DFT results

At the r2SCAN molecular dynamics level, one impact of a neutral 8 eV He atom on bare W(100) slab (0° off-normal, 0 K slab, initial line of flight 0.90 Å from W in the top layer and 1.31 Å from W at z = 1.5 Å, depth z positive into the slab from the outermost host atom) (remark: one trajectory, not a mean) shows an E_kin of the projectile at 0.7 fs of 7.96 eV, an E_kin of the projectile at 4 fs of 7.86 eV, an E_kin of the projectile at 7.3 fs of 7.62 eV, an E_kin of the projectile at 10.8 fs of 6.66 eV, an E_kin of the projectile at 14.7 fs of 2.20 eV and an E_kin of the projectile at 15.5 fs of 2.49 eV.